With DFT-LDA, we obtain for gallium substituting for zinc (GaZn) (site 4 of 5) in ordered ZnS0.6Se0.4 (R3m) (6.67% Ga) (remark: doubtful: the moment doesn't fit the electron count, so bands are partly filled on this k-mesh) a net spin moment of the cell of 0.875 μB and a largest spin moment on one atom of 0.245 μB. With GGA-PBEsol, we obtain for boron substituting for carbon (BC) (site 1 of 5) in Hf2WTi2C5 (R3m) (20% B) a density of states within about 0.4 eV of the Fermi level of 0.302 states/eV per atom. Calculations on a two-dimensional (2D) nanosheet of 1T-titanium diselenide (3 layers) with PBE+D3(BJ) yield a cleavage energy of 0.61 J/m2. With PBE0@PBE, we obtain for the zinc blende gallium(III) nitride (110) surface (8.0 Å film) a computed smallest direct gap of 3.340 eV. Experimentally, bulk GaN (zincblende, F-43m) has a band gap of 3.3 eV (0 K). Calculations on a neutral P vacancy in CaNiZnP2 (I-4m2) (25-atom cell) with GGA-PBEsol yield a density of states within about 0.4 eV of the Fermi level of 0.385 states/eV per atom. Calculations on silicon substituting for phosphorus (SiP) in hexagonal sodium phosphide (1 in 6) with HSE yield a computed widest gap near the Fermi level of 0.369 eV, a computed gap between filled and empty levels of 0.000 eV, a net spin moment of the cell of 1 μB and a largest spin moment on one atom of 0.192 μB. Calculations on neutral indium on the gallium site (InGa) (site 2 of 2) in In3Ga2AlN6 (P3m1) (36-atom cell) with HSE06@PBE yield a computed widest gap near the Fermi level of 1.518 eV and a computed gap between filled and empty levels of 1.518 eV. Calculations on the Nb3VC2 (11-20) surface (P3m1) (6.2 Å film) with GGA-PBE yield a work function of 3.34 eV. Calculations on the AlB2N3 (100) surface (I-4m2) (4.1 Å film) with GGA-PBEsol yield an ionization potential of 5.30 eV. With r²SCAN, we obtain for the ScAl5N6 (010) surface (C2/m) (13.2 Å film) a computed band gap of 1.31 eV. With r2SCAN+rVV10, we obtain for Na4SeS5 (Cm) an energy of mixing from Na2S3 and Na2Se3 in the Cmc21 structure of 0.943 meV/atom. With GGA-PBEsol, we obtain for the zinc blende ZnSe (110) surface (8.0 Å film) a mean distance to the nearest neighbour of 2.394 Å, a distance between the film's outermost nuclei of 6.362 Å and a shortest distance between two atoms of 2.384 Å. Calculations on ordered RuGe0.5Si0.5 (P21) with AM05 (remark: doubtful: it includes the strain energy of another functional's geometry) yield a formation energy of -0.51 eV/atom. Calculations on the ordered In0.5Ga0.5P (11-20) surface (P3m1) (6.0 Å film) with HSE yield an electron affinity of 4.15 eV. Calculations on the (110) surface of Li2AgPb (F-43m) (7.0 Å film) with GGA-PBEsol yield a mean distance to the nearest neighbour of 2.744 Å, a distance between the film's outermost nuclei of 5.030 Å and a shortest distance between two atoms of 2.661 Å. With optB88-vdW, we obtain for a two-dimensional (2D) nanosheet of β-vanadium(V) oxide (2 layers) an electron affinity of 7.53 eV. When V2O5 (Pmmn) is measured, the electron affinity is 6.46 eV. Calculations on Ga2TeSe (Cm) with MACE-MPA-0+D3(BJ) (machine-learned potential) yield a lowest optical phonon at the zone centre (negative if imaginary) of 40.50 cm⁻¹. With MEAM (force field), we obtain for the MoPt2-type VNi2 (001) surface (7.5 Å film) a surface energy of 2.44 J/m2. With r²SCAN, we obtain for germanium substituting for silicon (GeSi) (site 1 of 4) in TiPt3Si4 (Pm) (1 in 16) a substitution energy of 0.28 eV. With PBEsol+D3(BJ), we obtain for a sheet of Sn2SSe3 (P21/m) (1 layer) (remark: doubtful) an electron effective mass of 0.32 m_e. Calculations on the (110) surface of zinc-blende InAs (F-43m) (8.8 Å film) with DFT-LDA (remark: doubtful: it includes the strain energy of another functional's geometry) yield a surface energy of 0.62 J/m2. Experimentally, it has a surface energy of 0.43 J/m² (single crystal, (110) face, indentation). With r²SCAN, we obtain for the radium (110) surface (Im-3m) (7.2 Å film) a work function of 2.25 eV. Calculations on the LiMnS2 (11-20) surface (R-3m) (7.0 Å film) with GGA-PBE (remark: not the ground state) yield an electron affinity of 4.66 eV. With r²SCAN, we obtain for magnesium substituting for cadmium (MgCd) in wurtzite cadmium sulphide (P63mc) (1 in 18) a substitution energy of -1.68 eV. Calculations on cadmium substituting for antimony (CdSb) in Ag3SbSe3 (R3c) (1 in 4) with GGA-PBE yield a mean distance from the doped site to its 3 nearest neighbours of 2.605 Å and a change in volume per atom of 1.410 %. Calculations on the α-molybdenum disilicide (001) surface (I4/mmm) (15.7 Å film) with GGA-PBE yield a work function of 4.48 eV. Measurements on MoSi2 (I4/mmm) find a work function of 4.5 eV (approximate mid-value of reported values). Calculations on the (111) surface of fluorite CdF2 (Fm-3m) (15.8 Å film) with GGA-PBE yield an ionization potential of 8.26 eV. Measurements on CdF2 (Fm-3m) find an ionisation energy of 11.7 eV (photoemission threshold, UPS). Calculations on a neutral vacancy on the indium sublattice (VIn) in ScInO3 (P63/mmc) (30-atom cell, from the pure elements) with GGA-PBE yield a formation energy of 8.06 eV. Calculations on the Ru5Rh2 (100) surface (C2/m) (13.2 Å film) with GGA-PBEsol yield a surface energy of 3.10 J/m2. Calculations on mercury substituting for copper (HgCu) in chalcopyrite copper gallium selenide (1 in 8) with GGA-PBEsol yield a substitution energy of 1.30 eV. With GGA-PBE, we obtain for Ag substituting for Au (next to 4 Au and 8 Pt) in Pt5Au3 (I4/mmm) (1 in 12) a density of states within about 0.4 eV of the Fermi level of 0.918 states/eV per atom. Calculations on Si substituting for Ga (site 3 of 4) in Ga4Se3S (P3m1) (25% Si) with PBE0 yield a computed widest gap near the Fermi level of 0.550 eV and a computed gap between filled and empty levels of 0.000 eV.